compound, symmetry, case, method, remark, electron affinity [eV]
Pb2SSe, "I4_1/amd, No. 141", "(1 1 0)-oriented surface, 8.5 Å slab", EV93, -, 2.8
cesium tetrabromogallate, "Pnma, No. 62", "(1 0 0)-oriented surface, 12.2 Å slab", HSE, -, 2.8
dipotassium pentaselenide, "C2/m, No. 12", "(1 1 0)-oriented surface, 12.3 Å slab", r²SCAN, -, 2.4
TiSnSe4, P2/c, "sheet, 2 layers", r²SCAN, -, 5.5
In3B2PAs4, Imm2, "(100) surface, 3.8 Å film", r²SCAN+SOC, -, 3.9
AlB3N2P2, "Cm, No. 8", "isolated sheet, 2 ML", rSCAN, doubtful, 3.8
AgZnGaSe3, Cm, "(010) surface, 6.0 Å film", GGA-PBEsol, -, 4.2
RhGaSe3, -, sheet, TASK, -, 4.5
MgLa2SiO6, "I4/m, No. 87", "(1 0 0)-oriented surface, 5.4 Å slab", GGA-PBEsol, -, 2.1
ZrSn2S2Se4, "C2/m, No. 12", "isolated sheet, 2 ML", LDA, -, 5.9
MgPb4Se5, "C2/m, No. 12", "(1 0 0)-oriented surface, 6.1 Å slab", HISS+SOC, -, 3.8
RbNaCdO2, "C2/c, No. 15", "(0 0 1)-oriented surface, 9.6 Å slab", HSE12s, -, 1.6